Compound & System & Theory & Remark & In 1s XPS binding energy shift (initial-state approximation) referenced to the mean of all In sites in the defect-free film [eV] & Initial-state ΔBE(In 1s) vs. the same atom without the defect [eV] \\
\hline
amorphous InZnO_x (In/Zn = 1/2) & In atom (bonded to 6 O; 3.99 Å from the defect) at an O vacancy holding one H (charge -1; as H on metal; the missing O was bonded to 3 In and 1 Zn; nearest metals In at 2.2 Å, In at 2.2 Å, Zn at 2.3 Å, In at 2.3 Å and In at 3.1 Å) & r²SCAN & not checked against measurements; a learned potential made the glass; it may ionize in a larger cell; metals trap two of the electrons, and in HSE06 such forms are almost never as stable as charge +1; without the cell's charged background, about 0.2 eV higher per unit of positive charge; with the core hole its sign may differ & 0.12 & 0.09 \\
amorphous In-Zn oxide (In:Zn = 5:1) & In atom (bonded to 4 O and 1 H; to 5 O without the defect; 2.20 Å from the defect) at an O vacancy holding one H (charge +1; as H on metal; the missing O was bonded to 3 In; nearest metals In at 2.1 Å, In at 2.3 Å, In at 2.4 Å, Zn at 3.1 Å and In at 3.8 Å) & r²SCAN & not checked against measurements; a learned potential made the glass; without the cell's charged background, about 0.2 eV higher per unit of positive charge; with the core hole its sign may differ & 0.58 & 0.59 \\
amorphous InZnO_x (In/Zn = 1/1) & In atom (with a share of the trapped electrons; neighbours O at 2.23, 2.27, 2.29 and 2.31 Å; nearest metal Zn at 2.93 Å; 1.93 Å from the defect) at an O vacancy with one H 2.3 Å away (charge -1; as H on metal; the missing O was bonded to 1 In and 3 Zn; the metals nearest to the vacant site are In at 1.9 Å, Zn at 2.0 Å, Zn at 2.2 Å, Zn at 2.2 Å and In at 3.0 Å) & r²SCAN & not checked against measurements; a learned potential made the glass; it may ionize in a larger cell; metals trap two of the electrons, and in HSE06 such forms are almost never as stable as charge +1; without the cell's charged background, about 0.2 eV higher per unit of positive charge; with the core hole its sign may differ & 0.19 & 0.10 \\
amorphous InZnO_x (In/Zn = 2/1) & In atom (bonded to 5 O; to 6 O without the defect; 2.20 Å from the defect) at an O vacancy (charge 0; the missing O was bonded to 3 In and 1 Zn; nearest metals In at 1.7 Å, In at 2.2 Å, Zn at 2.3 Å, In at 2.7 Å and Zn at 3.4 Å) & r²SCAN & not checked against measurements; a learned potential made the glass; it may ionize in a larger cell; with the core hole its sign may differ & 0.02 & 0.43 \\
amorphous form of In2O3 & In atom (bonded to 5 O and 1 H; to 5 O without the defect; 2.08 Å from the defect) at interstitial H (charge -1; as H on metal; nearest metals In at 2.0 Å, In at 2.1 Å, In at 2.4 Å, In at 2.8 Å and In at 3.3 Å) & r²SCAN & not checked against measurements; a learned potential made the glass; usually not the lowest form at this charge; without the cell's charged background, about 0.2 eV higher per unit of positive charge; with the core hole its sign may differ & 0.05 & -0.20 \\
amorphous 2:3:1 indium-gallium-zinc oxide & In atom (bonded to 6 O; 3.27 Å from the defect) at an O vacancy with one H 2.0 Å away (charge -1; as H on metal; the missing O was bonded to 1 In and 2 Ga; the metals nearest to the vacant site are In at 1.5 Å, Ga at 2.0 Å, Ga at 2.6 Å, Zn at 3.3 Å and Ga at 3.4 Å) & r²SCAN & not checked against measurements; a learned potential made the glass; it may ionize in a larger cell; metals trap two of the electrons, and in HSE06 such forms are almost never as stable as charge +1; without the cell's charged background, about 0.2 eV higher per unit of positive charge; with the core hole its sign may differ & 0.03 & 0.07 \\
amorphous InGaO_x (In/Ga = 2/1) & In atom (bonded to 5 O; 3.58 Å from the defect) at interstitial H (charge -1; as a hydroxyl; nearest metals In at 2.6 Å, In at 2.6 Å, Ga at 2.8 Å, Ga at 2.9 Å and In at 2.9 Å) & r²SCAN & not checked against measurements; a learned potential made the glass; it may ionize in a larger cell; metals trap two of the electrons, and in HSE06 such forms are almost never as stable as charge +1; includes a lasting rearrangement of the glass; without the cell's charged background, about 0.2 eV higher per unit of positive charge; with the core hole its sign may differ & -0.16 & -0.08 \\
amorphous 2:1:3 indium-gallium-zinc oxide & In atom (bonded to 4 O and 1 H; to 5 O without the defect; 2.08 Å from the defect) at an O vacancy holding one H (charge +1; as H on metal; the missing O was bonded to 3 In; nearest metals In at 2.1 Å, In at 2.2 Å, In at 2.6 Å, Ga at 2.7 Å and Ga at 3.2 Å) & r²SCAN & not checked against measurements; a learned potential made the glass; without the cell's charged background, about 0.2 eV higher per unit of positive charge; with the core hole its sign may differ & 0.31 & 0.49 \\
amorphous In-Ga-Zn oxide (In:Ga:Zn = 1:4:1) & In atom (bonded to 5 O; 3.68 Å from the defect) at an O vacancy (charge +2; the missing O was bonded to 2 Ga and 1 Zn; nearest metals Ga at 1.9 Å, Zn at 2.1 Å, Ga at 2.6 Å, Ga at 3.4 Å and Ga at 3.4 Å) & r²SCAN & not checked against measurements; a learned potential made the glass; includes a lasting rearrangement of the glass; without the cell's charged background, about 0.2 eV higher per unit of positive charge; with the core hole its sign may differ & -0.25 & 0.19 \\
amorphous InGaO_x (In/Ga = 1/2) & In atom (bonded to 5 O and 1 H; to 6 O without the defect; 1.97 Å from the defect) at interstitial H (charge -1; as H on metal; nearest metals In at 1.9 Å, In at 2.0 Å, Ga at 3.2 Å, Ga at 3.2 Å and In at 3.5 Å) & r²SCAN & not checked against measurements; a learned potential made the glass; usually not the lowest form at this charge; includes a lasting rearrangement of the glass; without the cell's charged background, about 0.2 eV higher per unit of positive charge; with the core hole its sign may differ & 0.29 & 0.22 \\
amorphous 3:1:1 indium-gallium-zinc oxide & In atom (bonded to 4 O; to 5 O without the defect; 2.33 Å from the defect) at an O vacancy (charge 0; the missing O was bonded to 4 In; nearest metals In at 1.9 Å, In at 2.3 Å, In at 2.6 Å, In at 2.6 Å and In at 2.8 Å) & r²SCAN & not checked against measurements; a learned potential made the glass; it may ionize in a larger cell; with the core hole its sign may differ & -0.04 & 0.40 \\
amorphous 5:1:6 indium-gallium-zinc oxide & In atom (bonded to 6 O; 2.92 Å from the defect) at interstitial H (charge +1; as a hydroxyl; nearest metals Zn at 2.4 Å, Zn at 2.4 Å, In at 2.6 Å, Ga at 2.7 Å and In at 2.9 Å) & r²SCAN & not checked against measurements; a learned potential made the glass; without the cell's charged background, about 0.2 eV higher per unit of positive charge; with the core hole its sign may differ & 0.31 & 0.12 \\